1. MgZnC2N4 [R-3m, rhombohedral]: DFT-PBEsol average electron effective mass 0.85 m_e
2. gallium scandium aluminum oxide (Ga2ScAlO6) [C2/m, monoclinic]: DFT-PBEsol hole conductivity effective mass (directional harmonic mean) 1.082 m_e
3. C7H8O2Te [P-1], at 1 GPa: HISS+SOC theoretical direct gap E_g,dir 2.926 eV
4. palladium telluride (Pd3Te8) [R-3, rhombohedral]: DFT (LDA) DOS within ~0.4 eV of E_F 0.536 states/eV per atom